DFT results

| Crystal | Space group | Case | Theory | Result |
|---|---|---|---|---|
| InFrO2 | #122 | - | vdW-DF-cx | reciprocal of the direction-averaged inverse hole effective mass 3.317 m_e |
| AlGa2Sb3(100) surface | #36 | thickness t = 13.0 Å | TASK | calculated minimum direct band gap 1.817 eV |
| Ca2Mn2VO8 | C2 | - | PBEsol | bulk modulus K 136 GPa |
| AlMnSi | #129 | In replacing Al (In_Al), 1-in-8 replacement | PBEsol | DOS near EF (about ±0.4 eV) 0.554 states/eV per atom; spin polarization P close to the Fermi level -38.82 %; total magnetic moment per cell 11.99 Bohr magnetons; largest single-site spin moment (m_max) 1.715 Bohr magnetons |